Task: estimate the DFT (r2SCAN) result for Co$_2$Pr$_2$SiC (Immm).
Answer: average Bader volume of Pr 21.3 Å3, average Bader volume of Co 16.0 Å3, average Bader volume of Si 20.9 Å3 and average Bader volume of C 12.8 Å3

Task: estimate the DFT (r2SCAN) result for AgPd$_3$ (I4/mmm).
Answer: average Bader volume of Pd 15.7 Å3 and average Bader volume of Ag 14.9 Å3

Task: estimate the DFT (r2SCAN) result for CaGeSi (C2/m).
Answer: average Bader volume of Ca 14.8 Å3, average Bader volume of Ge 28.2 Å3 and average Bader volume of Si 26.4 Å3

Q: What does DFT (r2SCAN) give for CuNi$_4$Mg$_5$ (P4/mmm)?
A: The average Bader volume of Mg is 5.4 Å3, the average Bader volume of Ni is 22.4 Å3 and the average Bader volume of Cu is 23.1 Å3.

Task: estimate the DFT (r2SCAN) result for Ca(PF6)F (P-1).
Answer: average Bader volume of Ca 12.0 Å3, average Bader volume of P 2.1 Å3 and average Bader volume of F 13.1 Å3

Task: estimate the r²SCAN+rVV10 result for Ti2SbTe2 (R-3m).
Answer: average Bader volume of Ti 11.4 Å3, average Bader volume of Sb 31.0 Å3 and average Bader volume of Te 36.2 Å3

Q: What does DFT (r2SCAN) give for VLaB$_4$ (P6/mmm)?
A: The average Bader volume of La is 18.2 Å3, the average Bader volume of V is 8.3 Å3 and the average Bader volume of B is 9.0 Å3.

Q: What does r²SCAN+rVV10 give for C$_{18}$H$_{13}$ClN$_2$O (P-1)?
A: The average Bader volume of C is 10.3 Å3, the average Bader volume of H is 5.9 Å3, the average Bader volume of O is 13.2 Å3, the average Bader volume of N is 19.1 Å3 and the average Bader volume of Cl is 30.2 Å3.

Q: What does r²SCAN+U give for La$_3$Cr$_2$CmV$_2$O$_{12}$ (Pmm2)?
A: The average Bader volume of La is 17.4 Å3, the average Bader volume of Cr is 7.2 Å3, the average QTAIM atomic volume of Cm is 16.7 Å3, the average Bader volume of V is 7.3 Å3 and the average Bader volume of O is 11.5 Å3.

Task: estimate the r²SCAN+rVV10 result for PdK$_2$Br$_2$Cl$_2$ (Cmmm).
Answer: average Bader volume of K 20.6 Å3, average Bader volume of Pd 22.1 Å3, average Bader volume of Br 37.7 Å3 and average Bader volume of Cl 30.5 Å3

Q: What does DFT (r2SCAN) give for KNaGdTaO5 (P4/nmm)?
A: The average Bader volume of K is 19.9 Å3, the average Bader volume of Na is 8.0 Å3, the average Bader volume of Gd is 14.3 Å3, the average Bader volume of Ta is 10.4 Å3 and the average Bader volume of O is 15.9 Å3.

Task: estimate the DFT (r2SCAN) result for MnHfSi (P-62m).
Answer: average Bader volume of Hf 14.2 Å3, average Bader volume of Mn 13.5 Å3 and average Bader volume of Si 19.5 Å3

Task: estimate the r²SCAN+rVV10 result for Ba2Ag3SnSb4 (P-4m2).
Answer: average Bader volume of Ba 28.7 Å3, average Bader volume of Ag 23.1 Å3, average Bader volume of Sn 27.8 Å3 and average Bader volume of Sb 32.4 Å3

Q: What does DFT (r2SCAN) give for Ba3In2Si2 (Immm)?
A: The average Bader volume of Ba is 31.7 Å3, the average Bader volume of In is 32.0 Å3 and the average Bader volume of Si is 39.6 Å3.

Task: estimate the DFT (r2SCAN) result for Ti4CO (I41md).
Answer: average Bader volume of Ti 12.8 Å3, average Bader volume of C 14.5 Å3 and average Bader volume of O 9.9 Å3

Q: What does r²SCAN+rVV10 give for AuCa$_2$Sb (Amm2)?
A: The average Bader volume of Ca is 14.9 Å3, the average Bader volume of Au is 37.5 Å3 and the average Bader volume of Sb is 41.7 Å3.

Task: estimate the DFT (r2SCAN) result for CaC2-type LuC$_2$.
Answer: average Bader volume of Lu 12.6 Å3 and average Bader volume of C 12.7 Å3

Task: estimate the DFT (r2SCAN) result for Mg$_3$Y$_2$La$_3$ (Immm).
Answer: average Bader volume of La 33.3 Å3, average Bader volume of Y 30.9 Å3 and average Bader volume of Mg 30.7 Å3

Q: What does DFT (r2SCAN) give for La2AgSn2 (C2/m)?
A: The average Bader volume of La is 26.2 Å3, the average Bader volume of Ag is 24.6 Å3 and the average Bader volume of Sn is 33.3 Å3.

Q: What does DFT (r2SCAN) give for Ti$_2$Sr$_2$BaO$_7$ (I4/mmm)?
A: The average Bader volume of Ba is 20.1 Å3, the average Bader volume of Sr is 16.5 Å3, the average Bader volume of Ti is 6.8 Å3 and the average Bader volume of O is 13.3 Å3.

Task: estimate the DFT (r2SCAN) result for PtRh$_3$La$_2$Si$_4$ (P-4m2).
Answer: average Bader volume of La 19.8 Å3, average Bader volume of Rh 20.0 Å3, average Bader volume of Pt 22.2 Å3 and average Bader volume of Si 13.8 Å3

Q: What does r²SCAN+U give for BaMn$_2$P$_2$O$_8$ (I4$_1$/acd)?
A: The average Bader volume of Ba is 22.6 Å3, the average Bader volume of Mn is 9.7 Å3, the average Bader volume of P is 2.8 Å3 and the average Bader volume of O is 13.9 Å3.

Q: What does r²SCAN+rVV10 give for rhombohedral Ag3KRb2As2 (#166)?
A: The average Bader volume of Rb is 27.3 Å3, the average Bader volume of K is 25.0 Å3, the average Bader volume of Ag is 25.8 Å3 and the average Bader volume of As is 36.5 Å3.

Q: What does r²SCAN+rVV10 give for N$_2$H$_8$InF$_5$ (C2/c)?
A: The average Bader volume of N is 16.6 Å3, the average Bader volume of H is 2.4 Å3, the average Bader volume of In is 11.2 Å3 and the average Bader volume of F is 16.3 Å3.